With PET-MAD-S 1.6 (machine-learned potential), we obtain for tetragonal CCa6Mg2N (space group P4/mmm) (2 + 2 superlattice) a formation enthalpy of -0.19 eV/atom.
With PBEsol, we obtain for tetragonal Ga4N2PSb (space group I-4) a formation enthalpy of -0.19 eV/atom.
Calculations on orthorhombic BC2MoW (space group Imm2) (3 + 3 superlattice) with optPBE-vdW yield a formation enthalpy of 0.33 eV/atom.
Calculations on tetragonal Cu3Sn (space group I4/mmm) with PET-OMAD-S (machine-learned potential) yield a formation enthalpy of 0.01 eV/atom. In the lab, Cu3Sn (ε) shows a formation enthalpy of -31 kJ/mol, or -0.081 eV/atom (298 K).
With mBEEF, we obtain for trigonal NaS2Ti (space group P-3m1) (remark: doubtful: it includes the strain energy of another functional's geometry) a formation enthalpy of -1.49 eV/atom.
Calculations on Li2LaYCu4P4 (space group P-3m1) (2 + 2 superlattice) with mBEEF (remark: doubtful: it includes the strain energy of another functional's geometry) yield a formation enthalpy of -0.87 eV/atom.
With AM05, we obtain for hexagonal AlMo2N (space group P-6m2) (remark: doubtful: it includes the strain energy of another functional's geometry) a formation enthalpy of -0.42 eV/atom.
Calculations on 1T-CrTe2 (space group P-3m1) with SCAN+rVV10 yield a formation enthalpy of -0.31 eV/atom.
With PBEsol, we obtain for CoSeS (space group Pmn21) a formation enthalpy of -0.43 eV/atom.
With MACE-MPA-0 (machine-learned potential), we obtain for orthorhombic Co2CrMoTi4 (space group Pmma) (2 + 2 superlattice) a formation enthalpy of -0.24 eV/atom.
With r²SCAN, we obtain for TiNiIn (space group P63/mmc) a formation enthalpy of -0.28 eV/atom.
With RPA@r2SCAN, we obtain for hexagonal HgP2 (space group P6_3/mmc) (remark: doubtful: it includes the strain energy of another functional's geometry) a formation enthalpy of 0.04 eV/atom.
With r²SCAN, we obtain for tetragonal Mn2Ni2Pt (space group P4/m) (1 + 1 superlattice) a formation enthalpy of -0.36 eV/atom.
With PET-OMAD-S (machine-learned potential), we obtain for orthorhombic HfIrSi (space group Pnma) a formation enthalpy of -1.13 eV/atom.
With PET-OMat-S (machine-learned potential), we obtain for tetragonal MnNi3Pt4 (space group I4/mmm) a formation enthalpy of -0.21 eV/atom.
Calculations on B2 RuSi with PBEsol yield a formation enthalpy of -0.72 eV/atom. In the lab, RuSi (phase not stated) shows a formation enthalpy of -84.5 kJ/mol (298 K).
Calculations on TiGaRuIr (space group R-3m) (2 + 2 superlattice) with HSE06 (remark: doubtful: it includes the strain energy of another functional's geometry) yield a formation enthalpy of -0.97 eV/atom.
With HSE06, we obtain for tetragonal Cd2SSeTe2Zn2 (space group P-4) (2 + 2 superlattice) a formation enthalpy of -0.68 eV/atom.
Calculations on orthorhombic B4VW (space group Pmma) (2 + 2 superlattice) with HSE06 yield a formation enthalpy of -0.41 eV/atom.
With PBEsol, we obtain for MgAg2SnTe4 (space group P-42m) a formation enthalpy of -0.25 eV/atom.
Calculations on orthorhombic Ge4Ta2TiV4Zr (space group Pmm2) (2 + 2 superlattice) with r2SCAN-L (remark: doubtful: it includes the strain energy of another functional's geometry) yield a formation enthalpy of -0.49 eV/atom.
Calculations on beta-AuTi3 with PBEsol yield a formation enthalpy of -0.41 eV/atom.
Calculations on monoclinic Al2AsInNP (space group Pm) (1 + 1 superlattice) with revTPSS yield a formation enthalpy of -0.34 eV/atom.
With SevenNet-0 (machine-learned potential), we obtain for Ta4VWMn2 (space group P4/mmm) (2 + 2 superlattice) a formation enthalpy of -0.18 eV/atom.